{"formula": "interstitial Cl in a non-crystalline In-Ga-Zn mixed oxide (In:Ga:Zn = 1:3:2 by moles of metal)", "case": "at a site where it rests at charge -1 as a chloride ion, with Cl bonded to Zn at 2.52 Å, Ga at 2.59 Å, Ga at 2.64 Å, In at 2.93 Å, Fermi level at the conduction band minimum, against ½Cl2", "xc": "DD-PBE0", "remark": "a learned potential made the glass; not checked against measurements; one site in one model; includes a lasting rearrangement of the glass", "E^f (q = -1) [eV]": -1.84}
{"formula": "gas-phase dissociative electron attachment e⁻ + ZnMe(dmp) → Zn(dmp) + CH3⁻", "case": "dmp: 3-dimethylaminopropyl", "xc": "r²SCAN-D4//ωB97X-D3(BJ)", "remark": "not checked against measurements", "0 K thermochemical threshold energy [eV]": 3.08}
{"formula": "a-SiO2 with OH coverage of 4.1 nm⁻²", "case": "Si atom (in F2Si; bonded to 2 F, and to O and Si of the surface) of reacted SiF2 (inserted into a surface Si-O bond), θ = 0.69 nm⁻²", "xc": "r²SCAN ΔSCF on r²SCAN+rVV10 geometries", "remark": "not checked against measurements; one small patch, and a learned potential made the glass; the surface is metastable, as it has a lower form; other products may be lower", "XPS chemical shift of Si 2p3/2 vs. Si bonded to 2 F in SiF2(g) [eV]": -1.70, "initial-state Si 2p3/2 chemical shift referenced to Si bonded to 2 F atoms in the free SiF2 molecule [eV]": -0.02, "final-state contribution to the Si 2p3/2 core-level shift relative to Si bonded to 2 F in gas-phase SiF2 [eV]": -1.68}
{"formula": "adlayer of Cp on Ni/Si-terminated NiSi(111)", "case": "lateral cell area: 1.54 nm²", "xc": "optB88-vdW//rev-vdW-DF2", "remark": "not checked against measurements", "ΔEf per adsorbate at 0.6 nm^-2 vs. CH4(g) and H2(g), mean [eV]": 4.28, "ΔEf per adsorbate at 1.3 nm^-2 vs. CH4(g) and H2(g), mean [eV]": 4.32, "ΔEf per adsorbate at 1.9 nm^-2 vs. CH4(g) and H2(g), mean [eV]": 4.35, "ΔEf per adsorbate at 2.6 nm^-2 vs. CH4(g) and H2(g), mean [eV]": 4.37}
{"formula": "indium zinc oxide (amorphous, 2 In per 1 Zn)", "case": "O atom (bonded to 3 In and 1 Zn; 3.26 Å from the defect) at an O vacancy (charge +2; the missing O was bonded to 3 In; nearest metals In at 2.2 Å, In at 2.4 Å, In at 2.6 Å, In at 3.2 Å and Zn at 3.3 Å)", "xc": "HSE06 on r²SCAN geometries", "remark": "such values missed their lab check; a learned potential made the glass; the sign means little, as η is near 1", "¹⁷O quadrupole coupling constant (C_Q) [MHz]": 1.86}
{"formula": "cubic tantalum nitride", "sg": "No. 225", "case": "randomly distributed substitutional C on N sites, 6% of N sites, equivalent to 2.9 per 100 total lattice sites", "xc": "r²SCAN on PBEsol geometries", "remark": "the perfect host distorts too", "electronic density of states at the Fermi energy, N(EF) [states/(eV atom)]": 0.27}
{"formula": "3-atom Sn cluster on the clean buckled-dimer Si(100)-p(2×2) surface", "case": "best structure from the search, no reaction with the substrate", "xc": "PBEsol", "remark": "the same calculation in r2SCAN+rVV10 missed its lab check; the program warned about an electronic state", "E_bind per atom, free-atom reference (positive = stable) [eV]": 3.87}
{"formula": "hydroxylated (-111) surface of monoclinic HfO2 with 2.3 terminal OH/nm² and 2.3 bridging OH/nm²", "case": "band of the antisymmetric N-C stretch of CH3 bonded to N (mixed with the rock of CH3 bonded to N; skeletal bend at Si bonded to two C, N and O; one mode per cell) at the reacting site after the step O-H* + SiMe2(NMe2)2 → O-SiMe2(NMe2)* + HNMe2, A_cell = 1.3 nm²", "xc": "rev-vdW-DF2", "remark": "the product may have lower forms", "mean bond distance of the stretching bonds [Å]": 1.491}